First-principles data

ordered Hf₀.₅Zr₀.₅O₂ (Pc), (Ti(Hf)–La(Hf)) defect complex, polar orthorhombic phase, Hf and Zr in alternate (001) planes, charge 0, spin 1/2, about C1 symmetry, nucleus: Zr with 7 O at 2.03 to 2.24 Å, 3.21 Å from the atom with the most spin by r²SCAN on HSE06 geometries (remark: not checked against measurements; a lower, rearranged state exists) → CQ(⁹¹Zr) -30.6 MHz
hydroxylated (111) surface of MgO bearing 13.1 bridging OH groups per nm², following replacement of 1.1 of these groups per nm² with fluorine, 0.92 nm² surface cell by r²SCAN+rVV10 → shift of the vacuum level from the unmodified surface, relative to the potential deep in the slab 0.28 eV
amorphous InGaZnO₄ with 6.9 OH/nm², band of the bend of OH bonded to Ga and In (one mode per cell) at the reacting site after the step O-H* + O-SiMe2(NMe2)* → (O)2SiMe2* + HNMe2 (earlier: SiMe2(NMe2)2 binds at O-H and loses NMe2 as HNMe2), cell area 1.2 nm² by r²SCAN+rVV10 (remark: such values missed their lab check in r2SCAN+rVV10; one small patch, and a learned potential made the glass; the product may have lower forms) → harmonic vibrational wavenumber ν̃ 984 cm^-1, ω_harm (D in place of H) 735 cm^-1
V_In near the interface of coherently strained In₀.₅Ga₀.₅As on InP(001), z = 0.8 Å into InP, with z = 0 at interface 1, site surrounded by 2 As and 2 P nearest neighbours by HSE06 hybrid DFT (remark: one site in one model; the defect moves or rebonds away from this site) → net spin moment, q = +2 1 μB, shortest distance between neighbouring atoms across the vacancy, P-As, charge state +2 2.38 Å, maximum Hirshfeld spin moment on a single atom (In), charge state +2 0.29 μB
a shorted capacitor of tetragonal (P4mm) PbZr0.5Ti0.5O3 (001) between Rh-ended RhAl(001) electrodes, 17 cation planes thick, ending in (Zr,Ti)O2, ordered alloy, CsCl-type RhAl strained to fit the film, abrupt single-domain model, at the interface that the polarization points toward by r²SCAN+rVV10 (remark: not checked against measurements; the electrode is strained by up to 5.2%) → N_contacts/A for O(film)–Rh(electrode) 12.6 per nm², min. contact length (film O to electrode Rh) 2.20 Å, average O(film)–Rh(electrode) bond length 2.20 Å, N_contacts/A for Ti(film)–Rh(electrode) 12.6 per nm², min. contact length (film Ti to electrode Rh) 2.74 Å, average Ti(film)–Rh(electrode) bond length 2.74 Å
rutile TiO₂ (P4₂/mnm), (V(O)–Ga(Ti)) defect complex, charge +2, spin 1/2, about C1 symmetry, nucleus: O with 2 Ti at 1.90 to 2.01 Å and 1 Ga at 1.95 Å, 2.68 Å from the atom with the most spin by HSE06 hybrid DFT → Fermi contact hyperfine coupling a_iso of ¹⁷O -3.66 MHz, A_dip(¹⁷O) (A∥ = A_iso + 2A_dip) -3.57 MHz, oxygen-17 quadrupole coupling constant (QCC) -3.27 MHz, EFG asymmetry parameter η 0.67, net unpaired spin inside the atomic Voronoi polyhedron 0.017 electrons, s-projected spin magnetization within the atom's PAW sphere 0.001 electrons
perovskite-type KNbO₃, (111) film, in-plane biaxial strain of 0%, s.g. Cm, pseudocubic lattice vectors a ≤ b ≤ c, one domain, T = 0 K, at fixed strain by r²SCAN+rVV10 with PBEsol's Born charges and ε∞ (remark: this method missed its lab check; functionals give different space groups; the cell is polar, so this may be a frozen ferroelectric's response; r2SCAN+rVV10 missed a lab check of how strain shifts anatase's soft mode) → field-induced polarization perpendicular to the film at 1 MV/cm, for the softer field polarity 4.60 μC cm⁻², capacitive energy density at 1 MV/cm (E ⊥ film plane, softer bias direction) 2.38 J/cm³
N at the Cu(111)/Mo(110) coincidence interface, one impurity atom per 1.11 nm², near-coincidence match of 10:8 surface cells, in-plane rotation 5.3°, misfit accommodated by straining the molybdenum 0.3% and -1.7% by r2SCAN meta-GGA (remark: this method missed its lab check; an idealized interface, with no sites tried inside the Mo; the conductor would break within itself first) → Rice-Wang embrittlement energy per solute atom, signed negative for embrittlers and positive for cohesion enhancers, solute ending up on the Cu fracture surface 1.57 eV, change in work of separation per unit area (solute on the Cu fracture surface) 0.23 J/m^2
Rh_Mo defect 1.5 Å beneath the Si-terminated (110) surface of Mo₃Si by BEEF-vdW on rescaled rev-vdW-DF2 geometries (remark: the same calculation in rev-vdW-DF2 missed its lab check on pure metals) → E_sub (Rh replacing Mo, solid Rh and Mo as references) 0.36 eV, energy of segregation from the corresponding site 4.1 Å deep to this site (negative if favorable) -0.22 eV
hydroxylated (001) surface of monoclinic HfO₂ with 7.6 bridging OH groups per nm², surface O atom (bonded to H and 2 Hf; donating an H bond to O; 0.3 Å below the adsorbate-free surface's top heavy atom) beside the adsorbed product of the step O-H* + O-HfCl3* → (O)2HfCl2* + HCl (earlier: HfCl4 binds at O-H and loses Cl as HCl), surface coverage 0.95 nm⁻² by r²SCAN on r²SCAN+rVV10 geometries (remark: the product may have lower forms) → ground-state QTAIM charge of O -1.30 e, O Bader charge (core-hole state, incl. hole charge) -0.80 e
hydroxylated (-111) surface of monoclinic ZrO₂ with 4.5 bridging OH groups per nm², Si atom (bonded to 3 O and C, and to O of the surface) of intact adsorbed Si(nPr)(OMe)3, surface coverage 0.75 nm⁻² by HSE06 ΔSCF on r²SCAN+rVV10 geometries (remark: not checked against measurements; a bond of the surface opens) → core-level Si 2p3/2 binding-energy shift (relative to Si bonded to 3 O and C in gaseous Si(nPr)(OMe)3) 0.18 eV
GaAl3P4 (P-43m), Ni on Al's site, an ordered alloy by r2SCAN meta-GGA → distance between Ni and its nearest neighbor P in the 0 charge state 2.27 Å, off-center displacement of Ni (charge state 0) 0.01 Å, distance between Ni and its nearest neighbor P in the -1 charge state 2.26 Å, off-center displacement of Ni (charge state -1) 0.13 Å, distance between Ni and its nearest neighbor P in the -2 charge state 2.24 Å, off-center displacement of Ni (charge state -2) 0.01 Å
oxygen adatom layer on the aluminum-terminated NiAl(100) surface, surface cell area 1.0 nm² by optB88-vdW//rev-vdW-DF2 (remark: not checked against measurements) → adlayer formation energy per adsorbate at 1.0/nm², with gas-phase O₂ as the reference state -4.40 eV
rutile SnO₂, C(O) center, charge +3, spin 1/2, about C1 symmetry, nucleus: O with 3 Sn at 2.03 to 2.12 Å, 2.75 Å from the atom with the most spin by DD-PBE0 on HSE06 geometries (remark: this charge is never the stable one; a lower, rearranged state exists) → Fermi contact hyperfine coupling a_iso of ¹⁷O -25.4 MHz, A_dip(¹⁷O) (A∥ = A_iso + 2A_dip) -9.39 MHz, oxygen-17 quadrupole coupling constant (QCC) 6.41 MHz, net unpaired spin inside the atomic Voronoi polyhedron 0.056 electrons
reaction of adsorbed H₂ with adsorbed F to give adsorbed HF and adsorbed H on Ir(211) pre-covered with 14.6 F atoms per nm², surface cell area 1.09 nm² by harmonic transition-state theory on rev-vdW-DF2 (remark: this method missed its lab check on clean surfaces' barriers; an adsorbed state may be short-lived; the layer rearranges into a lower form than its reference; the layer has a lower arrangement that the search missed; the layer rearranges into a higher form than its reference, and a lower one may exist) → log10 of the backward rate constant in site⁻¹ s⁻¹ at 300 °C and unit coverages -1.5
the gas-phase oxidative addition MoCl4 + H2S → MoH(SH)Cl4 by transition-state theory with Eckart tunneling on PW6B95-D3(BJ)//ωB97X-D3(BJ) (remark: the same calculation in ωB97M-V missed its lab check on rates; needs a change of spin, so may be far slower; another path, which needs no crossing of spins, may set the rate; may be far slower at low pressure) → log10 k (k in cm³ molecule⁻¹ s⁻¹, 100 °C, singlet path, high-pressure limit) -29.8, log10 k (k in cm³ molecule⁻¹ s⁻¹, 200 °C, singlet path, high-pressure limit) -26.4, log10 k (k in cm³ molecule⁻¹ s⁻¹, 300 °C, singlet path, high-pressure limit) -24.1, log10 k (k in cm³ molecule⁻¹ s⁻¹, 400 °C, singlet path, high-pressure limit) -22.5